Within transition-state theory on rev-vdW-DF2//r2SCAN+rVV10, the reaction O-SiH2(NHtBu)* + N2O → O-SiH(NHtBu)(OH)* + N2 (oxidant's insertion; following O-H* + SiH2(NHtBu)2 → O-SiH2(NHtBu)* + tBuNH2; the grafted Si is bonded to one O of the surface) on α-cristobalite SiO₂(101) with a single-silanol density of 4.9 nm⁻² (computational cell spanning 1.63 nm^2) (remark: not checked against measurements; a lower path may exist) is found to have a log10 of the first-order rate constant in s⁻¹ for barrier crossing from the adsorbed state at 300 °C of -2.8 and a log10 of the first-order rate constant in s⁻¹ for barrier crossing from the adsorbed state at 400 °C of -0.4.